Calculated properties

Compound  Symmetry  System  Functional  Remark  Result
polar orthorhombic ZrO2 (space group 29) with cation-site Tm at 18.8% and compensating O vacancies on 4.69% of the O sublattice  -  unstressed, one Zr26Tm6O61 special quasi-random structure, single-domain, long axis labelled 1, positive 3 along the polarization relative to the fluorite parent phase  r2SCAN+rVV10  not checked against measurements; the polar phase is strongly distorted  elastic constant C11 322 GPa; elastic constant C22 393 GPa; elastic constant C33 373 GPa; elastic constant C23 131 GPa; elastic constant C13 93 GPa; elastic constant C12 129 GPa
titanium disilicide  Fddd, No. 70  freestanding 0.43-nm-thick (001)-oriented thin film, [100] transport at 300 K, thickness of 2 atomic layers, lattice parameters ordered a < b < c  DFT-r2SCAN  not checked against measurements  ballistic conductance per unit width G/W 4.59 G₀/nm; Sharvin conductance per unit cross section GSh/A 0.834 ×10¹⁵ S/m²; bulk-normalized ballistic conductance per area 1.25; σ/σ_bulk (same constant τ) 0.920
added Ta atom in a-Ta36Si14N50  -  initially placed in the largest voids and relaxed, averaged over sites  DFT-r2SCAN  a learned potential made the glass  Bader charge of Ta at the transition state of the easiest hop 1.65 e; V_Bader(Ta) at the lowest-barrier saddle point 13.7 Å³; μ(Ta) at the saddle point, lowest-barrier hop 0.0 μ_B; nearest-neighbor distance of Ta at the saddle point of the lowest-barrier hop 2.03 Å
ZrO2:Si (6.25 cat%) in the monoclinic P21/c phase  -  film constrained in plane to the (001) net of the polar phase, biaxially strained by +2%, own lowest-energy orientation, alloy modeled by one Zr30Si2O64 SQS  DFT-r2SCAN  not checked against measurements  calculated energy gap (counting any defect levels) 4.30 eV
gaseous ZrCpMe2⁻  -  singlet, anion of: (cyclopentadienyl)dimethylzirconium  ωB97M-V//ωB97X-D3(BJ)  a ground state's spin is unsure  singlet-to-triplet electronic energy change 0.00 eV
missing oxygen atom near the interface of o-Hf0.5Zr0.5O2(100) on a-SiO2  -  5.0 Å into the amorphous SiO2 from interface 1, total charge 0, reaction: Si-Si + H2 → Si-H + H-Si  RPBE  one path at one site in one model; may include a change elsewhere in the stack; not checked against measurements  forward energy barrier 2.11 eV; backward barrier 2.78 eV; ΔE_rxn -0.67 eV
B20 CoSi  P213  -  DFT-r2SCAN  not checked against measurements  areal ballistic conductance for transport normal to the (001) plane 0.0653 ×10¹⁵ S/m²; areal ballistic conductance for transport normal to the (110) plane 0.0657 ×10¹⁵ S/m²; areal ballistic conductance for transport normal to the (111) plane 0.0671 ×10¹⁵ S/m²; ⟨G/A⟩ in the ballistic limit, averaged over all plane normals 0.0659 ×10¹⁵ S/m²
gas-phase dissociative ionization e⁻ + GeCl3(OEt) → GeCl3⁺ + OEt + 2 e⁻  -  -  r2SCAN-D4//ωB97X-D3(BJ)  not checked against measurements; a structure keeps a stray imaginary mode  0 K thermochemical limit for the reaction 11.95 eV